## α-tin monoxide (No. 129), substitutional bromine impurity at the oxygen site
HSE06 results
nearest-neighbour Br–Sn distance, charge state +1: 2.70 Å
magnitude of the Br displacement from its lattice site for defect charge +1: 0.24 Å